DFT results

Formula, Case, Method, Remark, Result
hydroxylated m-HfO2(-111) with terminal and bridging OH coverages of 2.3 and 2.3 nm⁻², "surface O atom (bonded to 3 Hf, and to Mo of the adsorbate; 1.5 Å below the adsorbate-free surface's top heavy atom) beside the adsorbed product of the step O-H* + MoO2Cl2 → O-MoO2Cl* + HCl, coverage 0.76 per nm²", PBEsol ΔSCF on r2SCAN+rVV10 geometries, "its lab check passed, but had no case like this; the product may have lower forms", "EB(O 1s) (adsorbate-free surface E_vac = 0, calibrated to one experimental line) 535.33 eV; O 1s binding energy shift relative to the substrate peak -0.02 eV"
"Al2O3(0001) (α phase, clean surface)", "O atom (bonded to C, and to Al of the surface) of intact adsorbed CF3COOH, coverage 0.73 per nm²", PBEsol ΔSCF on r2SCAN+rVV10 geometries, "its lab check passed, but had no case like this; at best metastable, as a reacted form is lower; a bond of the surface opens", "EB(O 1s) (adsorbate-free surface E_vac = 0, calibrated to one experimental line) 536.62 eV; O 1s binding energy shift relative to the substrate peak 1.16 eV"
clean Ir(111) surface, "O atom (in ClMoO2; bonded to Mo, and to Ir of the surface; one of 2 alike) of the adsorbed product of the step MoO2Cl2 → MoO2Cl* + Cl*, coverage 0.98 per nm²", PBEsol ΔSCF on r2SCAN+rVV10 geometries, "its lab check passed, but had no case like this; the product may have lower forms", binding energy Eb of the oxygen 1s level with respect to the Fermi energy after calibration to one experimental line 530.30 eV
amorphous SiO2 with 4.1 Si-CH3 groups/nm², "surface O atom (bonded to Si, and to Al of the adsorbate; 0.5 Å below the adsorbate-free surface's top heavy atom) beside reacted AlEt3 (split into C4H10Al (on O) and C2H5 (on Si)), coverage 0.69 per nm²", PBEsol ΔSCF on r2SCAN+rVV10 geometries, "its lab check passed, but had no case like this; one small patch, and a learned potential made the glass; other products may be lower", "EB(O 1s) (adsorbate-free surface E_vac = 0, calibrated to one experimental line) 536.35 eV; O 1s binding energy shift relative to the substrate peak -0.96 eV"
"hydroxylated β-Ga2O3(010), with 5.8 terminal OH and 5.8 bridging OH per nm²", surface O atom (bonded to 3 Ga; 1.9 Å below the surface's top heavy atom; one of 4 alike), HSE06 ΔSCF on r2SCAN+rVV10 geometries, "its lab check passed, but had no case like this", "O 1s core ionization energy (vacuum-level reference, calibrated using one measured peak) 535.66 eV; O 1s binding energy shift relative to the substrate peak -0.10 eV"
bare Ru(0001), "O atom (in C5H7CuO2; bonded to C, and to Ru of the surface) of the adsorbed product of the step Cu(acac)2 → Cu(acac)* + acac*, coverage 0.99 per nm²", RPBE ΔSCF on r2SCAN+rVV10 geometries, "its lab check passed, but had no case like this; the product may have lower forms", binding energy Eb of the oxygen 1s level with respect to the Fermi energy after calibration to one experimental line 530.73 eV
"bare CoSi2(111), ending in a Si-Co-Si trilayer", "O atom (bonded to H and C, and to Si of the surface) of intact adsorbed EtOH, coverage 0.91 per nm²", RPBE ΔSCF on r2SCAN+rVV10 geometries, "its lab check passed, but had no case like this", binding energy Eb of the oxygen 1s level with respect to the Fermi energy after calibration to one experimental line 534.10 eV
clean Mo(110) surface, "O atom (bonded to H and C, and to Mo of the surface) of intact adsorbed MeOH, coverage 0.89 per nm²", r2SCAN ΔSCF on r2SCAN+rVV10 geometries, "at best metastable, as a reacted form is lower", binding energy Eb of the oxygen 1s level with respect to the Fermi energy after calibration to one experimental line 533.51 eV
pristine surface of amorphous InGaZnO4, "surface O atom (bonded to Ga and 2 Zn; 2.6 Å below the adsorbate-free surface's top heavy atom) beside intact adsorbed Ru(EtCp)2, coverage 0.86 per nm²", HSE06 ΔSCF on r2SCAN+rVV10 geometries, "its lab check passed, but had no case like this; one small patch, and a learned potential made the glass; a bond of the surface opens", "EB(O 1s) (adsorbate-free surface E_vac = 0, calibrated to one experimental line) 535.64 eV; O 1s binding energy shift relative to the substrate peak -0.41 eV"
bare anatase TiO2(101), "O atom (in ClMoO2; bonded to Mo, and to Ti of the surface) of the adsorbed product of the step MoO2Cl2 → MoO2Cl* + Cl*, coverage 0.86 per nm²", HSE06 ΔSCF on r2SCAN+rVV10 geometries, "its lab check passed, but had no case like this; the product may have lower forms", "EB(O 1s) (adsorbate-free surface E_vac = 0, calibrated to one experimental line) 536.59 eV; O 1s binding energy shift relative to the substrate peak 0.95 eV"
bare MgO(100) surface, "surface O atom (bonded to 5 Mg; 2.1 Å below the adsorbate-free surface's top heavy atom) beside reacted F2 (split into 2 × F (on Mg)), coverage 0.71 per nm²", PBEsol ΔSCF on r2SCAN+rVV10 geometries, "its lab check passed, but had no case like this; other products may be lower", "EB(O 1s) (adsorbate-free surface E_vac = 0, calibrated to one experimental line) 533.69 eV; O 1s binding energy shift relative to the substrate peak -0.35 eV"
"Si(100)-(2×1), with one Cl on each dimer atom", "O atom (in O2S; bonded to S, and to Si of the surface) of reacted SO2 (inserted into a surface Si-Si bond), coverage 0.85 per nm²", PBEsol ΔSCF on r2SCAN+rVV10 geometries, "its lab check passed, but had no case like this; other products may be lower", "EB(O 1s) (adsorbate-free surface E_vac = 0, calibrated to one experimental line) 537.44 eV"